As measured, GaP0.5As0.5 (alloy, F-43m) has a smallest direct gap of 2.04 eV (polycrystal, 1e+17 carriers per cm³, 300 K, electroreflectance). evGW0@r²SCAN gives Ga₂PAs (Cm, #8) (+1% biaxial strain parallel to (010)) a calculated min. direct gap of 2.111 eV.
RS-DDH gives CsCuF₆ (R-3, #148) (lattice fixed to that of CsAuF₆) a calculated min. direct gap of 5.144 eV.
M06 gives SiGe₇ (P-4m2, #115) (ε_[001] = -3%, uniaxial) a calculated min. direct gap of 1.097 eV.
SG4 gives Au₂Al₂SeTe₃ (C2, #5) a calculated min. direct gap of 0.172 eV.
LDA predicts that carbon disulfide (Cmce, #64) (+1.5% biaxial strain parallel to (010)) (remark: doubtful: it relaxed to a cell whose proportions differ from the given one's by over 8%) has a calculated min. direct gap of 2.623 eV.
PBE0-1/3 gives AgHgInTe₃ (Cm, #8) a calculated min. direct gap of 1.404 eV.
MN12-SX predicts that 2H-CuAlO2 (P63/mmc) has a calculated min. direct gap of 4.043 eV.
PBEsol gives wolframite-type gallium niobate a calculated min. direct gap of 3.227 eV.
DD-r²SCANH predicts that In₅Br₄I (C2/m, #12) has a calculated min. direct gap of 2.114 eV.
AM05 predicts that InBN₂ (R3m, #160) has a calculated min. direct gap of 1.002 eV.
rev-vdW-DF2 predicts that TeAsI (C2/m, #12) has a calculated min. direct gap of 0.835 eV.
HSE06 gives AsNO (Cc, #9) (lattice fixed to that of PNO) a calculated min. direct gap of 5.255 eV, an isotropic shear modulus μ (Hill approximation) of 24.07 GPa, an isotropic Young's modulus in the Voigt–Reuss–Hill (VRH) scheme of 65.05 GPa, a Voigt-Reuss-Hill Poisson ratio ν_VRH of 0.351, an aggregate compressional wave velocity VP of 4.807 km/s and an aggregate shear-wave velocity VS of 2.301 km/s.
HSE06 gives In₄B₃P₇ (Imm2, #44) (3 GPa) a calculated min. direct gap of 1.109 eV.
r²SCAN+D3(BJ) gives C₂HCl₅ (Pnma, #62) a calculated min. direct gap of 4.854 eV.
LDA gives CuMgAlSe3 (Cm) (on the lattice of CuCdAlSe3) a calculated min. direct gap of 0.496 eV.
DD-r²SCANH predicts that I2Br (C2) (-0.5% uniaxial strain along [100]) (remark: doubtful: differences from other cells or methods may come from unequal k-meshes, smearings or other settings) has a calculated min. direct gap of 2.505 eV.
GW (G0W0 from PBE) predicts that Mg₂SiTe₄ (I-42m, #121) has a calculated min. direct gap of 3.088 eV.
GW (G0W0 from HSE06) gives NaScS₂ (R-3m, #166) (ε_[11-20] = +3%, uniaxial) a calculated min. direct gap of 4.582 eV.
LC-ωPBE predicts that SO3 (P-421c) (at 1 GPa) has a calculated min. direct gap of 13.53 eV.
HSE06 gives CaMg₅As₄ (P-3m1, #164) (-1% biaxial strain parallel to (0001)) a calculated min. direct gap of 2.130 eV, an orientationally averaged effective hole mass (harmonic average) of 0.254 m_e, a strain energy of 1.816 meV atom⁻¹ and an average in-plane normal stress (+ tensile, − compressive) of -1.433 GPa.
As measured, MgSiO3 (enstatite, Pbca) at ambient pressure has a band gap of 8.8 eV (300 K, normal-incidence specular reflectance). LC-ωPBE predicts that magnesium metasilicate post-perovskite (Cmcm, #63) (4.5 GPa) has a calculated min. direct gap of 13.46 eV and a median ħω of optical transitions of 22.32 eV.
HSE06+D3(BJ) predicts that Ge₅S₄Se₆ (P3m1, #156) has a calculated min. direct gap of 0.853 eV.
DD-r²SCANH gives BaGa4O7 (Pmn21) (-1% biaxial strain in the (001) plane) a calculated min. direct gap of 6.104 eV.
HSE06 predicts that ZnHg₂S₂Se (Cmc2₁, #36) (lattice fixed to that of CdHg₂S₂Se) has a calculated min. direct gap of 0.831 eV.